compound, case, theory, remark, "monolayer thickness (top atom of the uncoated surface to top atom of the molecules, excluding H) [angstrom]"
bare rutile GeO2(110), "ordered monolayer of the phosphonic acid C8H19O3P (R-PO(OH)2 → RPO3H* + H*, R = octyl, H* on a surface anion), 3.74 molecules per nm², 2 per cell", rev-vdW-DF2, "this kind of calculation missed its lab check; sensitive to the slab's thickness; a proton has passed between the heads, so the equation gives their average form", 8.6
pristine Al(111), "ordered monolayer of the thiol C11H24OS (R-SH → RS* + ½ H2, R = 11-hydroxyundecyl), 4.15 molecules/nm², 2 per cell", rev-vdW-DF2, this kind of calculation missed its lab check, 13.3
bare rutile SnO2(110), "ordered monolayer of the sulfonic acid C8H18O3S (R-SO3H → RSO3* + H*, R = octyl, H* on a surface anion), 4.66 molecules per nm², 2 per cell", rev-vdW-DF2, this kind of calculation missed its lab check; sensitive to the slab's thickness; not every molecule is bonded to the surface, 10.9
bare (110) surface of RuO2, "ordered monolayer of the amine C18H39N (R-NH2 → RNH2*, R = octadecyl), 3.4 molecules/nm², 2 per cell", rev-vdW-DF2, "this kind of calculation missed its lab check; r2SCAN+rVV10's magnetism here may be an artefact; without spin, though the layer may be magnetic", 14.2
bare Au(111), "ordered monolayer of the amine C12H27N (R-NH2 → RNH2*, R = dodecyl), 4.58 molecules per nm², 1 per cell", rev-vdW-DF2, this kind of calculation missed its lab check; without the herringbone reconstruction, 14.7
pristine Pd(111), "ordered monolayer of the thiol C4H10S (R-SH → RS* + ½ H2, R = butyl), 3.81 molecules/nm², 1 per cell", rev-vdW-DF2, this kind of calculation missed its lab check; r2SCAN+rVV10's magnetism here may be an artefact, 5.2
bare (10-10) surface of GaN, "ordered monolayer of the carboxylic acid C12H22O2 (R-COOH → RCOO* + H*, R = undec-10-enyl, H* on a surface anion), 2.43 molecules/nm², 2 per cell", rev-vdW-DF2, this kind of calculation missed its lab check, 8.4
clean Ta-terminated θ-TaN(0001), "ordered monolayer of the phosphonic acid C6H7O3P (R-PO(OH)2 → RPO3H* + ½ H2, R = phenyl), 3.36 molecules/nm², 1 per cell", rev-vdW-DF2, "this kind of calculation missed its lab check; a packing that reacted further is lower, so the layer may not last", 7.3